First-principles data

WMoGeSi3 (Amm2)
functional: HSE06
density of electronic states g(E) within roughly 0.2 eV on either side of the Fermi level: 0.054 states/eV per atom